formula  space group  case  method  remark  result
bare Ru(0001) surface  -  C atom (bonded to 2 H and 2 C) of intact adsorbed (2,4-dimethylpentadienyl)(ethylcyclopentadienyl)ruthenium, surface coverage 0.99 nm⁻²  r2SCAN ΔSCF on r2SCAN+rVV10 geometries  not checked against measurements; partly dissociated, with a bond stretched by over 18%; the hole is probably overscreened in this small cell; a charge-transfer final state, so the main line may lie higher  core-level C 1s binding-energy shift (relative to C bonded to 2 H and 2 C in gaseous Ru(EtCp)(dmpd), after adding the adsorbate-free surface's work function) -0.05 eV; final-state (screening) part of the C 1s shift (relative to C bonded to 2 H and 2 C in gaseous Ru(EtCp)(dmpd), after adding the adsorbate-free surface's work function) -1.72 eV
α-cristobalite SiO2(101) surface with 4.9 single silanol groups per nm²  -  C atom (in C12H15HfS; bonded to 3 H and C; one of 2 alike) of the adsorbed product of the step O-Hf(MeCp)2(OMe)* + H2S → O-Hf(MeCp)2(SH)* + MeOH (earlier: Hf(MeCp)2Me(OMe) binds at O-H and loses Me as CH4), surface coverage 0.61 nm⁻²  PBEsol ΔSCF on r2SCAN+rVV10 geometries  not checked against measurements; the product may have lower forms  core-level C 1s binding-energy shift (relative to C bonded to 3 H and C in gaseous Hf(MeCp)2Me(OMe)) -0.18 eV
α-aluminum oxide  R-3c  C–Ga complex (C_O–Ga_Al), charge -2, atom: C with 1 Ga at 1.86 Å and 4 Al at 1.88 to 2.01 Å, part of the defect  HSE06 ΔSCF on r2SCAN geometries  such values missed their lab check  C 1s binding energy minus that of carbon substituting for aluminum in charge state +1 -12.61 eV
bare Si(100), with buckled dimers (p(2×2))  -  C atom (in CH3; bonded to 3 H, and to Si of the surface) of reacted AlHMe2 (split into CH4Al (on Si) and CH3 (on Si)), coverage 0.85 per nm²  r2SCAN ΔSCF on r2SCAN+rVV10 geometries  not checked against measurements; other products may be lower  core-level C 1s binding-energy shift (relative to C bonded to 3 H and Al in gaseous AlHMe2) -0.78 eV; initial-state part of the C 1s shift (relative to C bonded to 3 H and Al in gaseous AlHMe2) 1.35 eV; final-state (screening) part of the C 1s shift (relative to C bonded to 3 H and Al in gaseous AlHMe2) -2.13 eV
(111)-oriented CoSi2 with a bare surface ending in the atomic planes Si, Co, Si  -  C atom (bonded to H and 2 C, and to Si of the surface) of intact adsorbed MgCp2, surface coverage 0.91 nm⁻²  r2SCAN ΔSCF on r2SCAN+rVV10 geometries  not checked against measurements; partly dissociated, with a bond stretched by over 18%  core-level C 1s binding-energy shift (relative to C bonded to H, 2 C and Mg in gaseous MgCp2, after adding the adsorbate-free surface's work function) -0.33 eV; initial-state part of the C 1s shift (relative to C bonded to H, 2 C and Mg in gaseous MgCp2, after adding the adsorbate-free surface's work function) 2.03 eV; final-state (screening) part of the C 1s shift (relative to C bonded to H, 2 C and Mg in gaseous MgCp2, after adding the adsorbate-free surface's work function) -2.36 eV
bare Mo(110) surface  -  C atom (bonded to 2 C and S, and to Mo of the surface) of intact adsorbed PhSH, surface coverage 0.89 nm⁻²  RPBE ΔSCF on r2SCAN+rVV10 geometries  not checked against measurements; at best metastable, as a reacted form is lower  core-level C 1s binding-energy shift (relative to C bonded to 2 C and S in gaseous PhSH, after adding the adsorbate-free surface's work function) -1.84 eV
bare NiSi(010), in the setting Pnma, whose b is the shortest axis  -  C atom (in C5H5; bonded to H and 2 C, and to Si of the surface) of reacted MgCp2 (split into C5H5Mg (on Ni) and C5H5 (on Ni and Si)), coverage 0.89 per nm²  RPBE ΔSCF on r2SCAN+rVV10 geometries  not checked against measurements; the thin slab distorts; the surface is metastable, as it has a lower form; other products may be lower  core-level C 1s binding-energy shift (relative to C bonded to H, 2 C and Mg in gaseous MgCp2, after adding the adsorbate-free surface's work function) -1.01 eV
Ir(111), with a quarter layer of O in fcc hollows (2×2)  -  C atom (bonded to H, O and 2 C) of intact adsorbed iPrOH, coverage 0.98 per nm²  r2SCAN ΔSCF on r2SCAN+rVV10 geometries  not checked against measurements  core-level C 1s binding-energy shift (relative to C bonded to H, O and 2 C in gaseous iPrOH, after adding the adsorbate-free surface's work function) -0.43 eV; initial-state part of the C 1s shift (relative to C bonded to H, O and 2 C in gaseous iPrOH, after adding the adsorbate-free surface's work function) 1.62 eV; final-state (screening) part of the C 1s shift (relative to C bonded to H, O and 2 C in gaseous iPrOH, after adding the adsorbate-free surface's work function) -2.05 eV
pristine (-111) facet of m-HfO2  -  C atom (bonded to O and Mo, and to O of the surface) of intact adsorbed Mo(CO)6, surface coverage 0.76 nm⁻²  PBEsol ΔSCF on r2SCAN+rVV10 geometries  not checked against measurements; less sure, as electrons probably drifted into a level that the hole pulls down  core-level C 1s binding-energy shift (relative to C bonded to O and Mo in gaseous hexacarbonylmolybdenum) -1.31 eV
β-Si3N4 (0001) with surface densities of 6.0 nm⁻² for NH2 and 6.0 nm⁻² for NH  -  C atom (bonded to 3 H and Al; one of 3 alike) of intact adsorbed AlMe3, surface coverage 0.67 nm⁻²  r2SCAN ΔSCF on r2SCAN+rVV10 geometries  not checked against measurements  C 1s XPS chemical shift vs. gas-phase Al(CH3)3 (its C bonded to 3 H and Al) -2.54 eV; initial-state C 1s CLS (ref.: C bonded to 3 H and Al in gas-phase TMA, AlMe3) -1.53 eV; final-state (screening) part of the C 1s shift (relative to C bonded to 3 H and Al in gaseous AlMe3) -1.01 eV